crystal	space group	system	functional	result
TiNbRu2	P4/mmm	+1.2% shear strain between [110] and [001]	GGA-PBE	mean distance to the nearest neighbour 2.667 Å; shortest distance from Ru to its first shell of neighbours 2.644 Å; longest distance from Ru to its first shell of neighbours 3.350 Å
Sr2TiFeO6	No. 225	fixed Sr2RuFeO6 cell	r²SCAN	mean distance to the nearest neighbour 2.123 Å; mean distance from the Ti site to its 6 nearest neighbours 1.973 Å
WZrS4	-	sheet, +1% in-plane uniaxial strain perpendicular to the shortest lattice vector, other dimensions fixed	GGA-PBE	mean distance to the nearest neighbour 2.462 Å; height between the outermost atoms 3.191 Å; shortest distance from S to its first shell of neighbours 2.443 Å; longest distance from S to its first shell of neighbours 2.638 Å
ordered Sn0.2Ge0.2Si0.6	No. 160	biaxially strained by +2% in the (0001) plane, cell otherwise fixed	GGA-PBEsol	mean distance to the nearest neighbour 2.435 Å; shortest distance from Sn to its first shell of neighbours 2.555 Å; longest distance from Sn to its first shell of neighbours 2.661 Å
ScNbPS2	No. 160	biaxially strained by -1.5% in the (0001) plane, cell otherwise fixed	PBE+D3(BJ)	mean distance to the nearest neighbour 2.472 Å; shortest distance from P to its first shell of neighbours 2.510 Å; longest distance from P to its first shell of neighbours 2.635 Å
Sr2TiBiO6	No. 123	fixed Sr2TiNbO6 cell	GGA-PBE	mean distance to the nearest neighbour 2.101 Å; mean distance from the Bi site to its 6 nearest neighbours 2.048 Å
hafnium oxide (HfO2)	No. 152	+1.5% [11-20]/[1-100] shear strain	GGA-PBEsol	mean distance to the nearest neighbour 1.935 Å; shortest distance from O to its first shell of neighbours 1.934 Å; longest distance from O to its first shell of neighbours 1.938 Å
kyawthuite (BiSbO4)	C2/c	+3.6% shear strain between [010] and [001]	GGA-PBEsol	mean distance to the nearest neighbour 2.022 Å; shortest distance from O to its first shell of neighbours 1.963 Å; longest distance from O to its first shell of neighbours 2.319 Å
FeCoO4	-	sheet, +1% equibiaxial in-plane strain	DFT-LDA	mean distance to the nearest neighbour 1.838 Å; height between the outermost atoms 1.835 Å; shortest distance from O to its first shell of neighbours 1.829 Å; longest distance from O to its first shell of neighbours 1.850 Å
ordered In0.5Al0.5P	No. 115	uniaxially strained by +1% along [110], zero transverse strain	GGA-PBE	mean distance to the nearest neighbour 2.451 Å; shortest distance from P to its first shell of neighbours 2.414 Å; longest distance from P to its first shell of neighbours 2.562 Å
RbNaCO3	No. 156	uniaxially strained by -1.5% along [0001], zero transverse strain	GGA-PBEsol	mean distance to the nearest neighbour 1.749 Å; shortest distance from Na to its first shell of neighbours 2.400 Å; longest distance from Na to its first shell of neighbours 3.413 Å
RuWO5	No. 38	biaxially strained by +1.5% in the (100) plane, cell otherwise fixed	GGA-PBEsol	mean distance to the nearest neighbour 1.890 Å; shortest distance from O to its first shell of neighbours 1.800 Å; longest distance from O to its first shell of neighbours 2.106 Å
Zr4CoCu	No. 97	fixed Zr4CoAu cell	GGA-PBE	mean distance to the nearest neighbour 2.775 Å; mean distance from the Cu site to its 10 nearest neighbours 2.796 Å
HfTiAs2Br2	-	sheet, +4% biaxial strain in its plane	GGA-PBE	mean distance to the nearest neighbour 2.635 Å; height between the outermost atoms 3.126 Å; shortest distance from Hf to its first shell of neighbours 2.626 Å; longest distance from Hf to its first shell of neighbours 2.866 Å
3R-copper aluminum oxide	-	biaxially strained by +2.4% in the (0001) plane, cell otherwise fixed	GGA-PBE	mean distance to the nearest neighbour 1.909 Å; shortest distance from Al to its first shell of neighbours 1.955 Å; longest distance from Al to its first shell of neighbours 1.955 Å
Pd3GaBiS2	No. 166	biaxially strained by +3% in the (10-10) plane, cell otherwise fixed	GGA-PBE	mean distance to the nearest neighbour 2.541 Å; shortest distance from Bi to its first shell of neighbours 2.987 Å; longest distance from Bi to its first shell of neighbours 3.008 Å